interstitial O near the interface of amorphous Al2O3 on amorphous SiO2 (3.4 Å into the amorphous Al2O3 from interface 1, bonded to 1 O + 1 Si at charge +1, bonded to 2 Si at charge -2) was studied in HSE (remark: one site in one model; the defect moves or rebonds away from this site; its depth differs with its charge; this method missed its lab check; includes rebonding), where its vertical transition level relative to the a-Al<sub>2</sub>O<sub>3</sub> valence band maximum, q = +1 → 0 equals 3.21 eV, its E<sub>rel</sub> (q: +1 → 0, after the vertical transition) equals 2.38 eV and its mass-weighted distortion ΔQ (+1/0) equals 18.8 amu^½ Å.